Simulation summary

4H-SiC (space group P63mc), O on C's site next to P on C's site, 4H polytype, charge +1, on the C site with 4 Si at 1.89 Å, atom: P with 4 Si at 2.16 to 2.24 Å, part of the defect
functional: r2SCAN ΔSCF
remark: such values missed their lab check, which had only other elements
core-level P 2p binding-energy shift (relative to P on Si's site at charge +1): -3.02 eV
initial-state part of the P 2p shift (relative to P on Si's site at charge +1): -2.85 eV
final-state (screening) part of the P 2p shift (relative to P on Si's site at charge +1): -0.17 eV

α-quartz SiO2 (space group P3221), P on Si's site next to Sn on Si's site, charge +1, atom: P with 4 O at 1.52 to 1.54 Å, part of the defect
functional: HSE06 ΔSCF on r2SCAN geometries
remark: such values missed their lab check, which had only other elements
core-level P 2p binding-energy shift (relative to P on Si's site at charge +1): -0.35 eV

β-silicon nitride, germanium at the silicon position neighboring phosphorus at the silicon position, charge +1, atom: P with 4 N at 1.64 to 1.66 Å, part of the defect
functional: r2SCAN ΔSCF
remark: such values missed their lab check, which had only other elements
core-level P 2p binding-energy shift (relative to P on Si's site at charge +1): -0.05 eV
initial-state part of the P 2p shift (relative to P on Si's site at charge +1): -0.06 eV
final-state (screening) part of the P 2p shift (relative to P on Si's site at charge +1): 0.01 eV

indium phosphide (InP), nitrogen at the phosphorus position, charge 0, atom: P with 4 In at 2.55 to 2.59 Å, 4.1 Å from the defect
functional: PBEsol ΔSCF on r2SCAN geometries
remark: such values missed their lab check, which had only other elements; one k-point can split like atoms by about 0.3 eV
core-level P 2p binding-energy shift (relative to the perfect crystal): -0.01 eV

gallium nitride (GaN), phosphorus at the nitrogen position neighboring a fluorine interstitial defect, charge +3, atom: P with 2 N at 1.71 to 1.79 Å and 3 Ga at 2.15 to 2.59 Å, part of the defect
functional: HSE06 ΔSCF on r2SCAN geometries
remark: such values missed their lab check, which had only other elements
core-level P 2p binding-energy shift (relative to P on Ga's site at charge +2): -2.70 eV

germanium (Ge), nitrogen substitutional neighboring a phosphorus substitutional, at the measured lattice, charge 0, atom: P with 3 Ge at 2.36 Å, part of the defect
functional: r2SCAN ΔSCF
remark: such values missed their lab check, which had only other elements; one k-point can split like atoms by about 0.3 eV
core-level P 2p binding-energy shift (relative to P on Ge's site at charge +1): -1.22 eV
initial-state part of the P 2p shift (relative to P on Ge's site at charge +1): -1.35 eV
final-state (screening) part of the P 2p shift (relative to P on Ge's site at charge +1): 0.13 eV